When Sc2Ge3N6 (P21/m) (no spin) is calculated with DFT (r2SCAN), the volume is 12.2 A^3/atom.